Computed values

Cu12 Ga1 Si3 in #123
functional: DFT-r2SCAN
E$_{f}$: -0.06 eV/atom